1. clean molybdenum (110) surface, reaction Ru(tmm)(CO)3 → C7H5O3Ru* + H* (by C-H scission; Ru(tmm)(CO)3 = tricarbonyl(trimethylenemethane)ruthenium) at a full inhibitor layer of 3-hexyne (bound by hexyne → C6H9* + ½ H2; 3.3 per nm²), at a gas pressure of 10 Pa, in a 1.54 nm² simulation cell: transition-state theory on rev-vdW-DF2//r2SCAN+rVV10 (remark: not checked against measurements; assumes that the H is carried off; with estimated vibrations) log10 of the net rate per site in s⁻¹, ignoring competing reactions (150 °C) -24.8, log10 of the net rate per site in s⁻¹, ignoring competing reactions (250 °C) -20.6, log10 of the net rate per site in s⁻¹, ignoring competing reactions (350 °C) -17.8